Calculated properties

According to r2SCAN-D4//ωB97X-D3(BJ), the oxidative addition reaction [Cu(acac)] + H2 → [CuH2(acac)] in the gas phase (acac: acetylacetonate) (remark: the same calculation in ωB97M-V missed its lab check on transition metals' reaction enthalpies; a species has a lower, rearranged form; a species is a high-lying triplet, not what would really form) has an enthalpy of reaction at 298 K of 174.0 kJ/mol.

According to r2SCAN-D4//PBE0-D3(BJ), the gas-phase reaction Sc(NEtMe)3 → ScH(NEtMe)2 + MeN=CHMe (remark: not checked against measurements) has a reaction enthalpy at 298 K of 182.5 kJ/mol.

According to r2SCAN-D4//ωB97X-D3(BJ), the silyl-transfer reaction MoO2Cl2 + SiHCl3 → MoO2(SiCl3)Cl + HCl in the gas phase (remark: not checked against measurements; a species has a lower, rearranged form) has an enthalpy of reaction at 298 K of 126.1 kJ/mol.

At the ωB97M(2)//PBE0-D3(BJ) level, the gas-phase reaction Hf(OMe)3(OiPr) → HfH(OMe)3 + Me2CO (remark: not checked against measurements) shows a reaction enthalpy at 298 K of 210.9 kJ/mol.

According to r2SCAN-D4//PBE0-D3(BJ), the gas-phase reaction SiH3CH2CHCH2 → CH2CHCH2 + SiH3 has a reaction enthalpy at 298 K of 263.6 kJ/mol.

At the ωB97M-V//ωB97X-D3(BJ) level, the gas-phase protolysis Ir(EtCp)(cod) + N2H4 → Ir(NH2NH)(cod) + EtCpH (EtCpH: 1-ethylcyclopentadiene, cod: 1,5-cyclooctadiene) (remark: this method missed its lab check on transition metals' reaction enthalpies) shows an enthalpy of reaction at 298 K of 155.4 kJ/mol, a ΔG of reaction at 100 °C and 1 bar of 144.7 kJ/mol, a ΔG of reaction at 200 °C and 1 bar of 141.4 kJ/mol, a ΔG of reaction at 300 °C and 1 bar of 138.0 kJ/mol and a ΔG of reaction at 400 °C and 1 bar of 134.6 kJ/mol.

At the ωB97M(2)//PBE0-D3(BJ) level, the gas-phase reaction Al(CH3)2I → Al(CH3)2 + I (remark: not checked against measurements) shows a reaction enthalpy at 298 K of 366.9 kJ/mol.

At the r2SCAN-D4//PBE0-D3(BJ) level, the gas-phase reaction P(NEt2)3 → PH(NEt2)2 + EtN=CHMe (remark: not checked against measurements) shows a reaction enthalpy at 298 K of 86.5 kJ/mol.